DFT results

1. orthorhombic Sb2Se2S [#62]: derived from HSE06, and from the study of doping limits (r2SCAN+rVV10, against HSE06's band edges) separation of the n-type and p-type Fermi-level pinning energies 1.04 eV